PBE gives Ba2CrMnO6 (P-3m1) (+1% biaxial strain in the (0001) plane) a density of states within about 0.2 eV of the Fermi level of 0.463 states/eV per atom, a spin polarisation near the Fermi level of 78.63 %, a largest spin moment on one atom of 2.235 μB, an energy relative to the unstrained cell of 1.502 meV/atom and a mean in-plane stress, positive in tension of 1.892 GPa. PBE gives ZrTiSi2 (Pmmn) (on the lattice of ZrTiGe2) a density of states within about 0.2 eV of the Fermi level of 0.478 states/eV per atom. r2SCAN gives Ni$_{2}$Al (P-3m1) (ε_[11-20] = +4.5%, uniaxial) a density of states within about 0.2 eV of the Fermi level of 0.500 states/eV per atom, an energy relative to the unstrained cell of 5.220 meV/atom and a uniaxial stress, positive in tension of 5.552 GPa. PBEsol predicts that MoRuN$_{2}$ (P3m1) (under an applied pressure of 20 GPa) has a density of states within about 0.2 eV of the Fermi level of 0.693 states/eV per atom. WC predicts that WS$_{3}$ (Pm-3m) has a density of states within about 0.2 eV of the Fermi level of 0.633 states/eV per atom, a mean Fermi velocity of 5.444 10⁵ m/s, a shear modulus (Hill average) of 42.83 GPa, a Young's modulus (Hill average) of 112.8 GPa, an elastic constant C11 of 236.4 GPa and an elastic constant C12 of 36.10 GPa. PBE predicts that MnFe$_{3}$B$_{4}$ (Pm) has a density of states within about 0.2 eV of the Fermi level of 0.615 states/eV per atom, a spin polarisation near the Fermi level of -65.58 % and a largest spin moment on one atom of 1.731 μB. SCAN predicts that BaSrMo2O6 (P4/mmm) (-3.6% biaxial strain in the (001) plane) has a density of states within about 0.2 eV of the Fermi level of 0.342 states/eV per atom. PBEsol predicts that SnPbGe$_{2}$ (Pmn2$_{1}$) (-3% biaxial (001) strain at constant perpendicular cell length) has a density of states within about 0.2 eV of the Fermi level of 0.096 states/eV per atom, an energy relative to the unstrained cell of 18.89 meV/atom and a mean in-plane stress, positive in tension of -3.609 GPa. rSCAN gives Ga$_{2}$NAs (Pmn2$_{1}$) a density of states within about 0.2 eV of the Fermi level of 0.021 states/eV per atom. r2SCAN predicts that SiC (P-6m2) has a density of states within about 0.2 eV of the Fermi level of 0.264 states/eV per atom and a mean Fermi velocity of 11.54 10⁵ m/s. PBE predicts that NbTi3Ge4 (Pmmm) (+4.5% shear strain between [100] and [001]) has a density of states within about 0.2 eV of the Fermi level of 0.572 states/eV per atom. LDA predicts that Cu$_{3}$GeO$_{4}$ (Cm) (lattice parameters set to Sn$_{3}$GeO$_{4}$ values) has a density of states within about 0.2 eV of the Fermi level of 0.690 states/eV per atom.